{"formula": "triclinic Li₄PoO₅", "sg": "P1̄", "xc": "r2SCAN", "electron mass (at 25° from [11−1]) [m_e]": 0.57, "electron mass (at 17° from [111]) [m_e]": 0.75, "electron mass (at 21° from b) [m_e]": 0.86}
{"formula": "tetragonal MnInCl₂F", "sg": "P4/mmm", "xc": "r2SCAN+U", "electron mass (in the ab plane) [m_e]": 0.40, "electron mass (along c) [m_e]": 0.19}
{"formula": "tetragonal CsAgO", "sg": "I4/mmm", "xc": "r2SCAN+rVV10", "electron mass (in the ab plane) [m_e]": 0.32, "electron mass (along c) [m_e]": 1.1}
{"formula": "monoclinic C₁₄H₁₂BrF₃O₂", "sg": "P2₁", "xc": "r2SCAN+rVV10", "electron mass (along b) [m_e]": 3.9, "electron mass (at 3° from c) [m_e]": 6.7}
{"formula": "rhombohedral Sr₃Al₂(SeO₃)₆", "sg": "R3̄c", "xc": "r2SCAN", "electron mass (in the ab plane) [m_e]": 1.4, "electron mass (along c) [m_e]": 2.4}
{"formula": "monoclinic Na₅PuS₅", "sg": "C2/m", "xc": "r2SCAN", "electron mass (along b) [m_e]": 26}
{"formula": "triclinic C₁₂H₁₂Cl₄N₂Pt", "sg": "P1̄", "xc": "r2SCAN+rVV10", "electron mass (at 3° from a) [m_e]": 0.85, "electron mass (at 16° from b) [m_e]": 15, "electron mass (at 11° from the normal to the ab plane) [m_e]": 36}
{"formula": "PrMnGeO5", "sg": "P-1", "xc": "r2SCAN+U", "electron mass (at 5° from c) [m_e]": 1.1, "electron mass (at 22° from b) [m_e]": 5.2}
{"formula": "rhombohedral SrPo(BO₃)₂", "sg": "R3̄", "xc": "r2SCAN", "electron mass (in the ab plane) [m_e]": 0.89, "electron mass (along c) [m_e]": 2.0}
{"formula": "orthorhombic NaTlCa₂O₄", "sg": "Imma", "xc": "r2SCAN", "electron mass (along c) [m_e]": 0.29, "electron mass (along a) [m_e]": 0.38, "electron mass (along b) [m_e]": 0.41}
{"formula": "tetragonal Li₂CaGeSe₄", "sg": "I4̄2m", "xc": "r2SCAN", "electron mass (in the ab plane) [m_e]": 0.43, "electron mass (along c) [m_e]": 0.36}
{"formula": "InV3O8", "sg": "P1", "xc": "r2SCAN+U", "electron mass (at 4° from the normal to the ab plane) [m_e]": 2.7, "electron mass (at 8° from b) [m_e]": 8.2, "electron mass (at 7° from the normal to the bc plane) [m_e]": 12}
{"formula": "monoclinic KBPO₄F", "sg": "Cc", "xc": "r2SCAN", "electron mass (at 3° from the normal to the ab plane) [m_e]": 0.54, "electron mass (at 3° from a) [m_e]": 0.58, "electron mass (along b) [m_e]": 0.59}
{"formula": "tetragonal K₂RhCl₂F₄", "sg": "I4/mmm", "xc": "r2SCAN", "electron mass (in the ab plane) [m_e]": 14}
{"formula": "orthorhombic CsMgInF₆", "sg": "Imma", "xc": "r2SCAN", "electron mass (along b) [m_e]": 0.59, "electron mass (along a) [m_e]": 0.66, "electron mass (along c) [m_e]": 0.69}
{"formula": "rhombohedral LiNi₂AtO₆", "sg": "R3", "xc": "r2SCAN+U", "electron mass (in the ab plane) [m_e]": 0.61, "electron mass (along c) [m_e]": 0.62}